| formula | symmetry | case | functional | remark | result | experimental value |
|---|---|---|---|---|---|---|
| monoclinic HgSbOSe | C2 | - | PBEsol | - | avg. NN distance at the Sb site (4 neighbors) 2.290 Å | - |
| trigonal ordered BeCd₀.₅Zn₁.₅Te₃ | P3m1 | under +3% shear between [11̄00] and [112̄0] | DD-PBE0+SOC | - | theoretical band gap 1.8 eV | - |
| rhombohedral ordered Mg₀.₂₅Cd₀.₇₅S₀.₅Se₀.₅ | R3m | at 1.5 GPa | HISS | - | theoretical minimum direct energy gap 2.261 eV | - |
| rhombohedral SrZnC₂O₆ | R3̄ | - | HSE06 | - | atomic volume 12 Å³/atom | - |
| tetragonal Ti₄MoCo₃ | P4/mmm | - | HSE12 | without LO-TO splitting | highest optical phonon frequency at Γ 317 cm^-1 | - |
| monoclinic Fe₂CoNi₃ | P2/m | - | HSE06 | doubtful: the cell isn't fully relaxed | near-Fermi-level density of states (DOS, window half-width ≈ 0.2 eV) 0.347 states/eV per atom; spin polarization around the Fermi energy -41.82 %; largest local magnetic moment (spin contribution) 3.360 μB | - |
| orthorhombic ZnRuGa | Pmmm | - | PBEsol | - | formation energy -0.2 eV/atom | - |
| tetragonal Zr₃Ni₂Ga | P4/mmm | - | PBEsol | - | formation energy -0.4 eV/atom | - |
| chalcopyrite ZnSiP2 | I-42d | -1% uniaxial strain along [110] | HSE06 | - | theoretical band gap 2.1 eV | unstrained ZnSiP2 (I-42d): band gap 2.14 eV (124 K, pseudodirect or indirect, weak, E perpendicular to c, possibly defect-related, absorption) |
| tetragonal Ga₇PBi₆ | I4̄m2 | - | MACE-MPA-0 (machine-learned potential) | - | GH 16.77 GPa; E_Hill 44.77 GPa; elastic stiffness constant C11 68.56 GPa; elastic stiffness constant C12 26.93 GPa; elastic stiffness constant C13 38.92 GPa; elastic stiffness constant C33 59.73 GPa | - |
| monoclinic Ga₂O₃ | - | - | PBEsol | - | softest optical mode frequency at q = 0 (negative if unstable) 105.7 cm^-1; Tr(κL)/3 at 300 K 16.40 W/mK; mean phonon thermal conductivity κph at 300 K, excluding phonon-isotope scattering 16.55 W/mK | thermal conductivity 0.2 W/(cm K) (β) |
| trigonal Ta₂V₂CN₃ | P3m1 | - | PBEsol | - | atomic volume 10 Å³/atom | - |
| rhombohedral LiZnH₃ | R3̄c | - | HISS | - | electron effective mass 0.42 m0 | - |
| InGaSbAs | P4/nmm | - | r2SCAN+SOC | doubtful | near-Fermi-level density of states (DOS, window half-width ≈ 0.4 eV) 0.352 states/eV per atom | - |
| η-AuSn₄ | Ccce | under uniaxial strain of +3% in the [100] direction, other dimensions fixed | PBEsol | - | near-Fermi-level density of states (DOS, window half-width ≈ 0.2 eV) 0.479 states/eV per atom; uniaxial stress (tension positive) 2.614 GPa | - |
| rhombohedral Pb₂AsI | R3̄m | - | PBEsol | - | elastic stiffness constant C33 55.42 GPa; elastic stiffness constant C44 28.17 GPa; Hill-averaged Poisson ratio 0.280; polycrystalline longitudinal elastic wave velocity vl 2.917 km s⁻¹; speed of sound (shear waves, polycrystal) 1.612 km s⁻¹; Debye temperature from elastic constants 166.1 K | - |